Simulation summary

GGA-PBEsol predicts that gallium substituting for indium (GaIn) in Mg$_3$Pd$_4$In$_2$ (P$\bar{3}$m1, No. 164) (1 of 8 replaced) has a substitution energy of -0.14 eV.
LDA predicts that neutral antisite silver on the gold sublattice (AgAu) in AuAg$_2$ (I4$_1$/amd, No. 141) (24-atom simulation cell, Ag-rich chemical potentials) (remark: doubtful: it includes the strain energy of another functional's geometry) has a formation energy of 0.07 eV.
r2SCAN+D3(BJ) predicts that a sheet of AsP (P21/m) (1 layer) has an ionization potential of 5.81 eV.
HISS+SOC gives the (010) face of BaPbHgO$_2$Br$_2$ (Cm, No. 8) (8.2 Å thick layer) (remark: doubtful: it includes the strain energy of another functional's geometry) a surface energy of 0.29 J/m².
BEEF-vdW predicts that Ba$_2$Ag$_2$Al$_2$Ga$_3$Sn (C2, No. 5) (remark: doubtful: it includes the strain energy of another functional's geometry) has a formation energy of -0.33 eV per atom.
GGA-PBEsol predicts that a neutral missing oxygen atom (VO) (site 6 of 8) in Ag$_2$Te$_3$Mo$_3$O$_{16}$ (C2, No. 5) (periodic cell with 24 atoms) (remark: doubtful: differences from other cells or methods may come from unequal k-meshes, smearings or other settings) has a largest spin moment on one atom of 0.465 μB.
PET-MAD-S 1.6 (machine-learned potential) gives SrPb$_2$Te$_3$ (Immm, No. 71) a volume of 35.8 Å³ per atom.
TASK gives Na$_5$PO$_4$Te (P4/nmm, No. 129) (remark: doubtful) a hole mass (harmonic mean over directions) of 2.079 m_e.
mBEEF gives the (110) surface of HfCrRuAl (F-43m) (15.4 Å film) (remark: doubtful: it includes the strain energy of another functional's geometry) a surface energy of 2.37 J/m².
LDA gives the (100) face of Pt$_4$In (I4/m, No. 87) (12.5 Å thick layer) a density of states within about 0.2 eV of the Fermi level of 0.913 states/eV per atom.
r²SCAN predicts that Ba$_6$Sc$_3$AlO$_{12}$ (Amm2, No. 38) has a formation energy of -3.29 eV per atom.
GGA-PBEsol gives O substituting for N in Ti4GaN2 (Cmcm) (25% O) a density of states within about 0.4 eV of the Fermi level of 0.499 states/eV per atom.